Computed values

MnP-structure NiSi(010) / 7-plane Ta-terminated rock-salt TaN(111) / MnP-structure NiSi(010), listed from the bottom up, matched at 3:10:3 surface cells, strained by up to 2.3%, each crystal's close-packed rows turned from the last one's by 7° then 7°
functional: PBEsol + Landauer transport
remark: the same calculation in r2SCAN missed its lab check on sharp joins of pure metals; an idealized interface; a lower structure may exist
specific resistance: 3.40 fΩ m²
mean electron reflection probability: 65.7 %
Landauer conductance per area: 0.1932 ×10¹⁵ S/m²

the Σ11 (113)[1-10] symmetric tilt grain boundary in fcc Rh
functional: PBEsol + Landauer transport
remark: the same calculation in r2SCAN missed its lab check
specific resistance: 0.201 fΩ m²
mean electron reflection probability: 32.1 %
Landauer conductance per area: 1.593 ×10¹⁵ S/m²

the fcc Cu(111) / fcc Rh(111) junction, listed from the bottom up, matched at 16:13 surface cells, strained by up to 2.2%, each crystal's close-packed rows turned from the last one's by 14°
functional: r2SCAN + Landauer transport
remark: this method missed its lab check; an idealized interface; it has moments that may be an artifact
specific resistance: 0.461 fΩ m²
mean electron reflection probability (incident from the lower Cu): 21.5 %
mean electron reflection probability (incident from the upper Rh): 59.5 %
Landauer conductance per area: 0.8781 ×10¹⁵ S/m²

bcc Mo(110) / FeB-type HfSi(010) junction, listed from the bottom up, matched at 10:2 surface cells, strained by up to 2.8%, each crystal's close-packed rows turned from the last one's by 4°
functional: PBEsol + Landauer transport
remark: the same calculation in r2SCAN missed its lab check on sharp joins of pure metals; an idealized interface; may not be converged; a lower structure may exist
specific resistance: 5.84 fΩ m²
mean electron reflection probability (incident from the lower Mo): 89.6 %
mean electron reflection probability (incident from the upper HfSi): 53.3 %
Landauer conductance per area: 0.1225 ×10¹⁵ S/m²

Σ75 (7-51)[11-2] symmetric tilt grain boundary in fcc Au
functional: PBEsol + Landauer transport
remark: the same calculation in r2SCAN missed its lab check; may include another fault beside the boundary; a lower structure may exist; may depend on the cell's size; the boundary is a wide layer; the boundary changed form in its last relaxation
specific resistance: 0.0852 fΩ m²
mean electron reflection probability: 7.07 %
Landauer conductance per area: 0.8296 ×10¹⁵ S/m²

Σ29 (423)[11-2] symmetric tilt grain boundary in bcc Ta
functional: r2SCAN + Landauer transport
remark: this method missed its lab check
specific resistance: 0.687 fΩ m²
mean electron reflection probability: 54.2 %
Landauer conductance per area: 0.7882 ×10¹⁵ S/m²

Σ35 (513)[11-2] symmetric tilt grain boundary in rock-salt TiN
functional: PBEsol + Landauer transport
remark: the same calculation in r2SCAN missed its lab check on pure metals' clean boundaries
specific resistance: 0.947 fΩ m²
mean electron reflection probability: 54.2 %
Landauer conductance per area: 0.5730 ×10¹⁵ S/m²

the bcc W(110) / 3.5 Si atoms per nm² / bcc W(110) junction, listed from the bottom up, close-packed rows parallel
functional: PBEsol + Landauer transport
remark: the same calculation in r2SCAN missed its lab check on sharp joins of pure metals; an idealized interface
specific resistance: 0.792 fΩ m²
mean electron reflection probability: 41.4 %
Landauer conductance per area: 0.5222 ×10¹⁵ S/m²